First-principles data

According to DFT-r2SCAN, LaSnO (102) (P4/nmm) has a r2SCAN energy change on adsorption of H₂ without dissociation of -0.15 eV. At the G0W0@r²SCAN level, Ba3Sc2O6 (I4/mmm) shows a computed direct–fundamental quasiparticle gap difference (G₀W₀, electron–hole interaction neglected) of 0.00 eV. According to DFT-r2SCAN, G-phase Sc₆Ni₁₆Ge₇ has a volume of 13.3 Å^3/atom. According to DFT-r2SCAN, Mg₂Zn (Cmcm) has a heat of formation of -0.04 eV atom⁻¹. According to r²SCAN+rVV10, Cu₂Hg₃S₄ (C2/c) has a heat of formation of -0.19 eV atom⁻¹. According to DFT-r2SCAN, CaCrF₄ (I4/mcm) has a density ρ of 3.59 g/cm^3, a formation energy ΔEcp relative to the most competing phases of 3 meV/atom and a cohesive energy Ec of 5.01 eV atom⁻¹. At the the study of adsorption in HSE06 (starting from r²SCAN+rVV10's structures) level, the (10-14) surface of La2PbTe (R-3m) (slab: large) shows an energy of adsorption of CO from the Heyd–Scuseria–Ernzerhof (HSE06) functional of -0.62 eV. According to RPBE, the (101̄1) face of iron carbide (Fe₃C) (P6₃22) has a DFT-RPBE adsorption energy E_ads of O of -0.20 eV, a DFT-RPBE adsorption energy E_ads of C of 1.73 eV and a carbon adsorption energy minus oxygen adsorption energy calculated with the RPBE functional of 1.932 eV.